{"formula": "tetragonal NiPtFeMn", "sg": "P4mm", "case": "neutral V_Mn center, 32-atom supercell, referenced to the pure elements", "xc": "PBEsol", "formation energy E_f [eV]": 1.35}
{"formula": "cubic Sr3BaF8", "sg": "Pm-3m", "case": "neutral H_i center, 24-atom supercell, referenced to the pure elements", "xc": "r2SCAN", "formation energy E_f [eV]": 2.30}
{"formula": "trigonal AlGaP2", "sg": "P3m1", "case": "neutral P_Al center, 36-atom supercell, referenced to the pure elements", "xc": "WC", "remark": "doubtful: it includes the strain energy of another functional's geometry", "formation energy E_f [eV]": 2.83}
{"formula": "MgZnO2", "sg": "P3m1", "case": "neutral Zn-on-Mg antisite, 36-atom cell, from the pure elements", "xc": "PBEsol", "formation energy E_f [eV]": 2.44}
{"formula": "gamma-WO3", "case": "neutral V_O center (site 6 of 6), 32-site supercell, μ_W at the W-rich limit", "xc": "r2SCAN", "formation energy E_f [eV]": 1.94}
{"formula": "BaPbAl4Te8", "sg": "P422", "case": "neutral Te vacancy, 28-atom cell, from the pure elements", "xc": "MACE-MPA-0 (machine-learned potential)", "formation energy E_f [eV]": 2.43}
{"formula": "tetragonal Ga2Te5", "sg": "I4/m", "case": "neutral V_Te center (3-fold site), 28-site supercell, μ_Te at the Te-rich limit", "xc": "PBE+D3", "remark": "doubtful: it includes the strain energy of another functional's geometry", "formation energy E_f [eV]": 2.08}
{"formula": "Al3NPSb", "sg": "Cm", "case": "neutral P vacancy, 36-atom cell, from the pure elements", "xc": "MACE-MPA-0 (machine-learned potential)", "remark": "doubtful: it relaxed to a cell whose proportions differ from the given one's by over 8%", "formation energy E_f [eV]": 2.04}
{"formula": "trigonal Sn2BrI3", "sg": "P3m1", "case": "neutral V_Sn center (next to 6 I), 24-atom supercell, referenced to the pure elements", "xc": "LDA", "formation energy E_f [eV]": 2.19}
{"formula": "rhombohedral InY3N4", "sg": "R-3m", "case": "neutral V_In center, 32-atom supercell under +1.2% (0001) biaxial strain ({111} of the parent cubic lattice), pure-element chemical potentials", "xc": "PBEsol", "remark": "doubtful: it includes the strain energy of another functional's geometry", "formation energy E_f [eV]": 5.36}
{"formula": "orthorhombic AlInPSb", "sg": "Pmm2", "case": "neutral V_Sb center, 32-atom supercell, referenced to the pure elements", "xc": "LDA", "remark": "doubtful: it includes the strain energy of another functional's geometry", "formation energy E_f [eV]": 2.60}
{"formula": "monoclinic GaInN2", "sg": "Cm", "case": "neutral V_Ga center (site 1 of 3), 36-atom supercell, referenced to the pure elements", "xc": "PBEsol", "formation energy E_f [eV]": 7.42}
{"formula": "monoclinic NiCo4Si10", "sg": "C2/m", "case": "neutral Ni_i center, 45-atom supercell, referenced to the pure elements", "xc": "LDA", "formation energy E_f [eV]": -0.22}
{"formula": "orthorhombic VNbN2", "sg": "Pmm2", "case": "neutral vanadium on the niobium site, 32-atom supercell, referenced to the pure elements", "xc": "r2SCAN", "remark": "doubtful: it includes the strain energy of another functional's geometry", "formation energy E_f [eV]": 0.05}
{"formula": "tetragonal Y2EuSe4", "sg": "I-42d", "case": "neutral V_Y center, 28-atom supercell, referenced to the pure elements", "xc": "PBE", "formation energy E_f [eV]": 4.65}
{"formula": "monoclinic WTiZrSi6", "sg": "P2", "case": "neutral V_Si center (next to 9 Si, 1 Ti, 1 W and 3 Zr), 36-atom supercell, referenced to the pure elements", "xc": "PBEsol", "formation energy E_f [eV]": 2.66}
{"formula": "trigonal TiNbTaN3", "sg": "P3", "case": "neutral V_Ti center, 36-atom supercell, referenced to the pure elements", "xc": "RPBE", "remark": "doubtful: it includes the strain energy of another functional's geometry", "formation energy E_f [eV]": 5.69}
{"formula": "hexagonal graphite (C)", "case": "neutral V_C center (site 1 of 2), 48-atom supercell, referenced to the pure elements", "xc": "SevenNet-l3i5 (machine-learned potential)", "remark": "doubtful: it includes the strain energy of another functional's geometry", "formation energy E_f [eV]": 7.29}
{"formula": "rhombohedral PdCo", "sg": "R-3m", "case": "neutral V_Co center, 32-site supercell, μ_Co at the Co-rich limit", "xc": "MACE-MPA-0 (machine-learned potential)", "formation energy E_f [eV]": 0.98}
{"formula": "rhombohedral AlGa5P2As4", "sg": "R3", "case": "neutral Al_Ga center (next to 4 As), 24-atom supercell, referenced to the pure elements", "xc": "LDA", "remark": "doubtful: it includes the strain energy of another functional's geometry", "formation energy E_f [eV]": -0.30}
{"formula": "SnGe3", "sg": "P3m1", "case": "neutral Sn vacancy (site 2 of 2), 32-atom cell, Ge-rich", "xc": "LDA", "remark": "doubtful", "formation energy E_f [eV]": 0.52}
{"formula": "Ga2CS", "sg": "R3m", "case": "neutral H interstitial, 28-atom cell, from the pure elements", "xc": "LDA", "remark": "doubtful: it includes the strain energy of another functional's geometry", "formation energy E_f [eV]": 0.23}
{"formula": "rhombohedral CrAuS2", "sg": "R-3m", "case": "neutral V_Cr center, 32-atom supercell, referenced to the pure elements", "xc": "SevenNet-l3i5 (machine-learned potential)", "formation energy E_f [eV]": 3.03}
{"formula": "trigonal AlGa3P2As2", "sg": "P3m1", "case": "neutral Ga_As center (site 2 of 2), 32-atom supercell, referenced to the pure elements", "xc": "MACE-MPA-0 (machine-learned potential)", "formation energy E_f [eV]": 1.37}
{"formula": "orthorhombic CaSr3HF7", "sg": "Amm2", "case": "neutral Ca_i center, 24-atom supercell, referenced to the pure elements", "xc": "PW91", "remark": "doubtful: it includes the strain energy of another functional's geometry", "formation energy E_f [eV]": 4.11}
{"formula": "CuAlSiSe4", "sg": "I-4", "case": "neutral Cu-on-Si antisite, 35-atom cell, from the pure elements", "xc": "PBE", "formation energy E_f [eV]": 1.97}
{"formula": "thorite (ThSiO4)", "case": "neutral V_Th center, 36-atom supercell, referenced to the pure elements", "xc": "MACE-MPA-0+D3(BJ) (machine-learned potential)", "formation energy E_f [eV]": 18.96}
{"formula": "α-Si3N4", "case": "neutral V_N center (site 3 of 4), 28-site supercell, μ_N at the N-rich limit", "xc": "PET-OMat-S (machine-learned potential)", "formation energy E_f [eV]": 5.02}
{"formula": "orthorhombic Mo3WTe8", "sg": "Pmm2", "case": "neutral H_i center, 24-atom supercell, referenced to the pure elements", "xc": "PBE", "remark": "doubtful: it includes the strain energy of another functional's geometry", "formation energy E_f [eV]": 0.55}
{"formula": "černýite (SnCdCu2S4)", "case": "neutral Sn_i center, 32-atom supercell, referenced to the pure elements", "xc": "MACE-MPA-0+D3(BJ) (machine-learned potential)", "formation energy E_f [eV]": 2.12}
{"formula": "pyrite-type RuS2", "sg": "Pa-3", "case": "neutral V_Ru center, 24-site supercell, μ_Ru at the Ru-rich limit", "xc": "PET-OMat-S (machine-learned potential)", "formation energy E_f [eV]": 2.45}
{"formula": "cubic InAgLi2", "sg": "F-43m", "case": "neutral In_Ag center, 32-atom supercell, referenced to the pure elements", "xc": "PET-OMAD-S (machine-learned potential)", "formation energy E_f [eV]": -0.22}